At the HSE06 level, an O vacancy plus H close to the interface between Al<sub>2</sub>O<sub>3</sub> and the (0001) face of GaN (Al<sub>2</sub>O<sub>3</sub>/GaN interface #2 (N-polar, (000-1)), 1.1 Å on the amorphous Al<sub>2</sub>O<sub>3</sub> side) (remark: one site in one model; the passivant doesn't stay bonded at the defect; its depth differs with its charge; this method missed its lab check) shows an a<sub>iso</sub> (69Ga, atom with the most spin, q = 0) of 2134.8 MHz.
At the HSE06 level, a vacant oxygen site near the boundary between amorphous SiO<sub>2</sub> and the (-201) face of β-phase Ga<sub>2</sub>O<sub>3</sub> (0.9 Å into the β-Ga<sub>2</sub>O<sub>3</sub> layer from interface 2, site with 3 gallium neighbours) (remark: one site in one model; this method missed its lab check) shows an a<sub>iso</sub> (69Ga, atom with the most spin, q = +1) of 2441.1 MHz.
At the HSE06 level, a vacant N site close to the coherent, pseudomorphic Al<sub>0.5</sub>Ga<sub>0.5</sub>N/GaN(0001) interface (1.5 Å into Al<sub>0.5</sub>Ga<sub>0.5</sub>N from interface 2, N-face (000-1) GaN against Al<sub>0.5</sub>Ga<sub>0.5</sub>N, site bonded to 2 Al + 2 Ga) (remark: one site in one model; this method missed its lab check) shows an a<sub>iso</sub> (69Ga, atom with the most spin, q = 0) of 1792.3 MHz.
According to HSE06, oxygen vacancy near the HfO<sub>2</sub>/GaAs(110) interface (IF 1, upper (110) GaAs face against HfO<sub>2</sub>, depth 0.0 Å in GaAs, NN: 1 Ga, 1 Hf) (remark: one site in one model; this method missed its lab check) has an a<sub>iso</sub> (69Ga, atom with the most spin, q = -1) of -319.3 MHz.
At the HSE06 level, an N vacancy plus F close to the interface between SiO<sub>2</sub> and a polar face of GaN (interface 2 (SiO<sub>2</sub> on N-polar GaN(000-1)), 5.9 Å into the GaN) (remark: one site in one model; this method missed its lab check) shows an a<sub>iso</sub> (69Ga, atom with the most spin, q = +1) of 1890.8 MHz.
At the HSE06 level, Ga on As's site near the interface of Al2O3 on cation-terminated In0.5Ga0.5As(001) (7.9 Å into the In0.5Ga0.5As from interface 2, the lower cation-terminated (001) face of In0.5Ga0.5As against Al2O3, at a site bonded to 2 Ga + 2 In) (remark: one site in one model; this method missed its lab check) shows an a<sub>iso</sub> (69Ga, atom with the most spin, q = +1) of -56.6 MHz.
According to HSE06, an As-vacancy defect close to the Al<sub>2</sub>O<sub>3</sub>-on-GaAs(001) interface (GaAs termination: Ga) (site 1.7 Å inside GaAs from interface 1, where the upper (001) face of GaAs, terminated by cations, meets Al<sub>2</sub>O<sub>3</sub>, with 4 Ga nearest neighbours) (remark: one site in one model; the defect moves or rebonds away from this site; this method missed its lab check) has an a<sub>iso</sub> (69Ga, atom with the most spin, q = +2) of -16.4 MHz.